Simulation summary

1. Cu2ZnGeSe4(101) (I-42m)/Al2O3(01-12) (R-3c) junction: r2SCAN+rVV10 work of separation 0.614 J/m^2, shortest interfacial contact distance 1.88 Å, interfacial dipole 0.890 eV
2. CaS(100) (Fm-3m)/Ge3N4(10-10) (P31c) junction: r2SCAN+rVV10 work of separation 1.11 J/m^2, shortest interfacial contact distance 2.18 Å, interfacial dipole -0.268 eV
3. P4/mmm TiAl(001) on P4/nmm Bi2OS2(001): r2SCAN+rVV10 (remark: this method failed a lab check: work of separation) work of separation 3.50 J/m^2
4. Si2N2O(010) (Cmc21)/BaSnO3(100) (Pm-3m) junction: r2SCAN+rVV10 work of separation 2.27 J/m^2, shortest interfacial contact distance 1.66 Å, interfacial dipole 1.91 eV
5. RuO2(101) (P42/mnm)/Nd2O2Se(0001) (P-3m1) junction, lattice match 2: r2SCAN+rVV10 (remark: this method failed a lab check: work of separation) work of separation 1.45 J/m^2
6. CrB(111) (Cmcm)/Cu(111) (Fm-3m) junction: r2SCAN+rVV10 work of separation 3.44 J/m^2, shortest interfacial contact distance 1.97 Å, interfacial contact potential 0.177 eV
7. Ga2O3(100) (C2/m)/ZnSe(110) (F-43m) junction: r2SCAN+rVV10 work of separation 0.291 J/m^2, shortest interfacial contact distance 2.25 Å, interfacial dipole -0.00750 eV
8. LuPd(110) (Pm-3m)/Bi2MgO6(110) (P42/mnm) junction: r2SCAN+rVV10 (remark: this method failed a lab check: work of separation) work of separation 6.46 J/m^2